First-principles data

DFT-HSE06 gives F on O's site next to Ti on Hf's site in HfSiO4 (I41/amd) (in its lowest form at each charge) (remark: the supercell may bias an open shell's anisotropy; not checked against measurements) a lowest principal value of the elastic dipole (positive if it expands the crystal) (charge 0) of -5.0 eV, a middle principal value of the elastic dipole (positive if it expands the crystal) (charge 0) of -0.6 eV and a highest principal value of the elastic dipole (positive if it expands the crystal) (charge 0) of 3.0 eV. HSEsol gives Mg on Al's site next to Si on Al's site in α-Al2O3 (R-3c) (in its lowest form at each charge) (remark: the pair may not be bound; not checked against measurements) a lowest principal value of the elastic dipole (positive if it expands the crystal) (charge -2, Fermi level at the valence band top) of 6.9 eV, a middle principal value of the elastic dipole (positive if it expands the crystal) (charge -2, Fermi level at the valence band top) of 29.4 eV and a highest principal value of the elastic dipole (positive if it expands the crystal) (charge -2, Fermi level at the valence band top) of 31.8 eV. DD-r2SCAN gives the complex formed by a Mg substitutional on Ga and a Mg substitutional on Ga (MgGa–MgGa) in GaN (gallium mononitride) (lowest-energy configuration for each charge state) (remark: the pair may not be bound; not checked against measurements) a lowest principal value of the elastic dipole (positive if it expands the crystal) (charge -2, Fermi level at the valence band top) of 7.7 eV, a middle principal value of the elastic dipole (positive if it expands the crystal) (charge -2, Fermi level at the valence band top) of 7.9 eV and a highest principal value of the elastic dipole (positive if it expands the crystal) (charge -2, Fermi level at the valence band top) of 10.5 eV. DD-r2SCAN gives the complex formed by a C-on-Si antisite and a B substitutional on Si (CSi–BSi) in 4H-carborundum (lowest-energy configuration for each charge state) (remark: not checked against measurements) a lowest principal value of the elastic dipole (positive if it expands the crystal) (charge +1, Fermi level at the valence band top) of -26.3 eV, a middle principal value of the elastic dipole (positive if it expands the crystal) (charge +1, Fermi level at the valence band top) of -20.4 eV and a highest principal value of the elastic dipole (positive if it expands the crystal) (charge +1, Fermi level at the valence band top) of -8.6 eV. DFT-HSE06 predicts that Al on Ge's site next to interstitial H in alpha-quartz GeO2 (P3121) (in its lowest form at each charge) (remark: the supercell may bias an open shell's anisotropy; not checked against measurements) has a lowest principal value of the elastic dipole (positive if it expands the crystal) (charge +1, Fermi level at the valence band top) of -1.6 eV, a middle principal value of the elastic dipole (positive if it expands the crystal) (charge +1, Fermi level at the valence band top) of 0.8 eV and a highest principal value of the elastic dipole (positive if it expands the crystal) (charge +1, Fermi level at the valence band top) of 3.1 eV. DFT-PBEsol gives an interstitial Au atom (Au_{i}) in zinc-blende boron monoarsenide (most stable configuration on the diffusion path) (remark: not checked against measurements) a lowest principal value of the elastic dipole (positive if it expands the crystal) (charge +1, Fermi level at the valence band top) of 16.5 eV, a middle principal value of the elastic dipole (positive if it expands the crystal) (charge +1, Fermi level at the valence band top) of 20.1 eV and a highest principal value of the elastic dipole (positive if it expands the crystal) (charge +1, Fermi level at the valence band top) of 33.1 eV. DD-r2SCAN gives Sr on Zr's site next to a vacancy of O in monoclinic ZrO2 (P21/c) (in its lowest form at each charge) (remark: not checked against measurements) a lowest principal value of the elastic dipole (positive if it expands the crystal) (charge -2, Fermi level at the valence band top) of 6.3 eV, a middle principal value of the elastic dipole (positive if it expands the crystal) (charge -2, Fermi level at the valence band top) of 13.6 eV and a highest principal value of the elastic dipole (positive if it expands the crystal) (charge -2, Fermi level at the valence band top) of 22.5 eV. DD-r2SCAN predicts that the complex formed by an In substitutional on Hf and a F substitutional on O (InHf–FO) in m-hafnium(IV) oxide (lowest-energy configuration for each charge state) (remark: not checked against measurements) has a lowest principal value of the elastic dipole (positive if it expands the crystal) (charge -2, Fermi level at the valence band top) of 5.3 eV, a middle principal value of the elastic dipole (positive if it expands the crystal) (charge -2, Fermi level at the valence band top) of 9.3 eV and a highest principal value of the elastic dipole (positive if it expands the crystal) (charge -2, Fermi level at the valence band top) of 14.7 eV.